Calculated properties

BaMg2Ag2Ga2 in R-3m, (10-11) surface, 11.6 Å film | r2SCAN+SOC (remark: doubtful) | density of electronic states g(E) within roughly 0.2 eV on either side of the Fermi level: 0.411 states/eV per atom
PdPt2Ge4 in R-3m, no. 166, (11-20) surface plane, 6.0 Å film | MS-PBEl | density of electronic states g(E) within roughly 0.2 eV on either side of the Fermi level: 0.466 states/eV per atom
AuCu3-type Pd3Y, (111) surface plane, 9.4 Å film | r2SCAN+SOC | density of electronic states g(E) within roughly 0.2 eV on either side of the Fermi level: 0.392 states/eV per atom
Cu2Ca2AsSb in P-6m2, no. 187 | r2SCAN meta-GGA | density of electronic states g(E) within roughly 0.2 eV on either side of the Fermi level: 0.132 states/eV per atom